IrCo2Ni in P-6m2, (11-20) surface, 6.5 Å film / HSE06 / computed band gap 0.00 eV
BaCa2Mg in P4/mmm, (110) facet, 5.5 Å thick film / HSE06 / computed band gap 0.00 eV
Ti6Ir5 in Cmmm, (010) facet, 19.0 Å thick film / HSE06 / computed band gap 0.00 eV
hexagonal MgB2, (10-11) facet, 8.5 Å thick film / HSE06 / computed band gap 0.00 eV [experimental value: bulk MgB2 (P6/mmm): band gap 0 eV (a metal, no gap)]
NaSmTe2 in R-3m / PBEsol+SOC / computed band gap 0.00 eV
YRhNiB2C in I-4m2, (100) facet, 7.2 Å thick film / HSE06 / computed band gap 0.00 eV
Li2SnF6 in P321 / HSE06 / computed band gap 8.00 eV
Be2SnSiP4 in I-4 / HSE06 / computed band gap 1.63 eV
SrCuAs in P-6m2 / HSE06 / computed band gap 0.00 eV
Cs3H2F in I4/mmm, (110) surface, 12.2 Å film / WC (remark: doubtful: the pseudopotential, basis or grid may have caused an error) / computed band gap 2.78 eV
Mg2PdSn2 in I41/amd / r2SCAN / computed band gap 0.00 eV
ZnSe in P42/mnm / AM05 / computed band gap 1.35 eV [experimental value: ZnSe (F-43m): band gap 2.67 eV (300 K, direct)]
ordered Mg0.2Cd0.8O in I-4, (100) facet, 3.9 Å thick film / HSE03 / computed band gap 1.73 eV
RbTl2ClBr2 in Cm / HSE06 / computed band gap 3.73 eV
Lu2Ni2In, (100) film, about 7 Å thick, with La for the outermost Lu / HSE06 / computed band gap 0.00 eV
ordered CdGeP0.5Sb1.5 in C2 / HSE06 / computed band gap 0.37 eV
NiCu4 in I4/m, (110) facet, 7.9 Å thick film / LDA / computed band gap 0.00 eV [experimental value: bulk Cu0.8Ni0.2 (alloy): band gap 0 eV (metallic, no gap)]
Li2UBr6 in P-31c, sheet, 1 layer / HSE06+D3(BJ) (remark: not the ground state; doubtful) / computed band gap 3.09 eV
Fe2Al, thin film exposing the (0001) face, t_film ≈ 10 Å, surface ∥ parent {111}_cubic / r2SCAN / computed band gap 0.00 eV
Hf3Zn2In, (101) film, about 12 Å thick ({301} on the underlying tetragonal axes), with Al for the outermost Zn / HSE06 / computed band gap 0.00 eV
Co5PdNi6 in Cmmm, (010) facet, 15.7 Å thick film / HSE06 / computed band gap 0.00 eV
Al2BAs3 in Imm2, (010) facet, 22.8 Å thick film / HSE12 / computed band gap 1.52 eV
MnCoGa in I4mm, (100) facet, 4.4 Å thick film / HSE12 / computed band gap 0.00 eV
WRu5 in P-62m, (10-10) facet, 16.3 Å thick film / HSE06 / computed band gap 0.00 eV